crystal	space group	case	functional	remark	result
Nb4Se3S3	Pm	1 + 1 superlattice	TASK	doubtful: the cell's symmetry or starting geometry may have kept it from a lower structure	density of states within about 0.4 eV of the Fermi energy 0.429 states/eV per atom
rhombohedral Ti$_{3}$V$_{3}$MoFe	R$\bar{3}$, rhombohedral	2 + 2 superlattice	v2-sregTM	-	density of states within about 0.4 eV of the Fermi energy 1.202 states/eV per atom
tetragonal BaMg$_{2}$AuZn	I4mm, tetragonal	-	r²SCAN-L	-	density of states within about 0.4 eV of the Fermi energy 0.655 states/eV per atom
Fe3CoPd2	P2/m	-	GGA-PBEsol	-	density of states within about 0.4 eV of the Fermi energy 0.710 states/eV per atom; spin polarisation of the electronic states near the Fermi level -46.00 %; maximum spin magnetic moment on a single atom 2.821 μ_B